First-principles data

According to PBEsol, RhCuAl4 (I422) has an atomic volume of 15.0 Å³ per atom.

At the SevenNet-0 (machine-learned potential) level, CuCdSn2O6 (R3) shows an atomic volume of 12.6 Å³ per atom.

According to PBE, PtNiGe2 (Pmc21) has an atomic volume of 15.3 Å³ per atom.

At the PBEsol level, BaCoFeAs2 (I-4m2) shows an atomic volume of 18.9 Å³ per atom.

According to SevenNet-l3i5 (machine-learned potential), ordered Ga0.5Al0.5P (P-4m2) has an atomic volume of 20.8 Å³ per atom.

According to PBEsol, Al4As3PO16 (I-4) has an atomic volume of 16.3 Å³ per atom.

At the PBEsol level, SrSbBr (Fdd2) shows an atomic volume of 33.4 Å³ per atom.

At the PBE+D3(BJ) level, Cd3Br5Cl (Cm) shows an atomic volume of 28.5 Å³ per atom.